Calculated properties

MnAuCsTe₂ [No. 67], parallel spins by PBEsol → max. atomic spin moment ms 4.190 Bohr magnetons
InSnAu₂Co [No. 156], collinear AFM, moments changing sign from one (0001) plane to the next by PBEsol → density of states within about 0.4 eV of the Fermi energy 0.704 states/eV per atom, max. atomic spin moment ms 0.624 Bohr magnetons, total energy with respect to the ferromagnetically initialised solution -1.45 meV per Co atom
Sb₄S₃ [No. 166], +2% biaxial (0001) strain at constant perpendicular cell length by r2SCAN+rVV10 → E_strain 7.852 meV per atom, mean in-plane stress σ∥ (positive = tensile) 2.360 GPa
Lu₅Se₄P [No. 139] by PBEsol (remark: without LO-TO splitting) → maximum zone-center phonon frequency (no LO-TO splitting) 359 1/cm
PdTa [No. 129] by OFR2 → density of states within about 0.2 eV of the Fermi energy 0.538 states/eV per atom, average electron speed at the Fermi level 4.539 10⁵ m/s
MgGeTeO6 [P312] by HSE06 → computed bandgap 4.84 eV
Mn5In [Cmmm] by r2SCAN (remark: doubtful: it relaxed to a cell whose proportions differ from the given one's by over 8%) → E_f 0.05 eV per atom
Ir₃FeNb₄ [No. 139] by r2SCAN → C33 415.5 GPa, C44 105.3 GPa, Poisson's ratio (Voigt–Reuss–Hill average) 0.366, longitudinal sound velocity vl (polycrystalline) 5.175 km/s, S-wave velocity of the polycrystalline material 2.378 km/s, Debye temperature from elastic constants 320.2 K